Computed values

Compound  Case  Method  Remark  ⁶⁹Ga nuclear quadrupole coupling eQV_zz/h [MHz]  Spin density integrated over the atom's Voronoi cell [electrons]
GaN  vacancy-fluorine pair (v(Ga)–F(i)), charge +1, spin 3/2, about C3v symmetry, nucleus: Ga with 4 N at 1.94 to 1.95 Å, 3.46 Å from the atom with the most spin, mean of 3 alike  r2SCAN on HSE06 geometries  a state with opposed spins is lower; the ground state is unsure  2.58  -0.001